H$_{6}$SeSBr$_{2}$ [R3m, #160] was studied in RPA@r2SCAN, where its energy of mixing ΔE$_{mix}$ (reference states: H$_{3}$SBr and H$_{3}$SeBr, both in space group R3m) equals 3.257 meV atom⁻¹.
Within PET-OMAD-S+D3(BJ) (machine-learned potential), neutral antisite silicon on the germanium sublattice (Si$_{\mathrm{Ge}}$) (site 1 of 2) in ZrGe$_{2}$Si$_{3}$N$_{8}$ [Cc, #9] (28-atom cell, μ$_{i}$ = μ$_{i}$(pure element)) is found to have an E$_{form}$ of -2.19 eV.